First-principles data

Bi$_{2}$Nb$_{3}$S$_{6}$(10$\bar{1}$0) surface [P6$_{3}$/mcm], outermost layer a half layer of NbS$_{2}$, subsurface BiNbS$_{2}$ | r2SCAN meta-GGA | outward relaxation of surface S atoms relative to the slab center -0.17 Å | outward relaxation of surface Nb atoms relative to the slab center -0.33 Å